Computed values

Task: estimate the ωB97M-V//r2SCAN+rVV10 with a CCSD(T) cluster correction result for the etch step (*NH)(*O)2SiF + HF(g) + H2O(g) → (*O)2SiF2···*NH2 + H2O(g) (HF adding across the Si-N back bond, with H2O as the proton's relay; NH in place of one of the site's O neighbours) on α-cristobalite SiO2(101) with 4.9 single silanols per nm² (1.63 nm² cell) (remark: not checked against measurements).
Answer: total adsorption energy of both molecules before reaction, negative if bound -1.04 eV, reaction energy from the separated reactants to the separated products -0.43 eV, reaction energy with products still adsorbed, relative to the separated reactants -0.88 eV and desorption energy of the volatile product 0.46 eV